| Crystal | Functional | Remark | Result |
|---|---|---|---|
| MoSeS on SbI3 | r2SCAN+rVV10 with HSE06 band edges | this method failed a lab check: barrier for holes | VBO (SbI3 relative to MoSeS) -0.164 eV |
| HfSe2 on MgAl2Se4 | r2SCAN+rVV10 with HSE06 band edges | this method failed a lab check: barrier for holes | VBO (MgAl2Se4 relative to HfSe2) 0.507 eV |
| YOI on ZrSe2 | r2SCAN+rVV10 with HSE06 band edges | this method failed a lab check: barrier for holes | VBO (ZrSe2 relative to YOI) 0.863 eV |
| WSi2N4 on InSe | r2SCAN+rVV10 with HSE06 band edges | this method failed a lab check: barrier for holes | VBO (InSe relative to WSi2N4) -0.747 eV |
| 1L-PtSeS/1L-PbI2 | r2SCAN+rVV10 with HSE06 band edges | this method failed a lab check: barrier for holes | VBO (PbI2 relative to PtSeS) -0.0970 eV |
| 1L-GaSe/1L-MoxW1−xSe2 (x = 0.75) | r2SCAN+rVV10 with HSE06 band edges | this method failed a lab check: barrier for holes | VBO (Mo0.75W0.25Se2 relative to GaSe) 0.836 eV |
| 1L-PbBi2Te4/1L-BiOI | r2SCAN+rVV10 with HSE06 band edges | this method failed a lab check: barrier for holes | VBO (BiOI relative to PbBi2Te4) -1.27 eV |
| Mo0.75W0.25S2 on PtTeSe | r2SCAN+rVV10 with HSE06 band edges | this method failed a lab check: barrier for holes | VBO (PtTeSe relative to Mo0.75W0.25S2) 0.512 eV |
| TiNBr on HfNCl | r2SCAN+rVV10 with HSE06 band edges | this method failed a lab check: barrier for holes | VBO (HfNCl relative to TiNBr) -0.512 eV |
| 1L-PtTeSe/1L-HfSeS | r2SCAN+rVV10 with HSE06 band edges | this method failed a lab check: barrier for holes | VBO (HfSeS relative to PtTeSe) -0.472 eV |
| PtTe2 on Mo0.5W0.5Se2 | r2SCAN+rVV10 with HSE06 band edges | this method failed a lab check: barrier for holes | VBO (Mo0.5W0.5Se2 relative to PtTe2) -0.889 eV |
| BN on PtO2 | r2SCAN+rVV10 with HSE06 band edges | this method failed a lab check: barrier for holes | VBO (PtO2 relative to BN) -1.54 eV |